Crystal  Space group  Theory  Remark  Result
Mg1 Pd3 Ti2  P4/mmm  LDA+SOC  -  density of states within about 0.2 eV of the Fermi level 1.073 states/eV per atom
F1 K2 O3 Sb1  I4mm  r2SCAN+D3(BJ)  doubtful: it includes the strain energy of another functional's geometry  formation energy -2.08 eV/atom
Mg1 S2 Se2 Zn3  R3m  DFT-HSE06  -  calculated smallest direct gap 0.992 eV
Au2Ag3  R-3m  DFT-PBEsol  -  calculated band gap 0.00 eV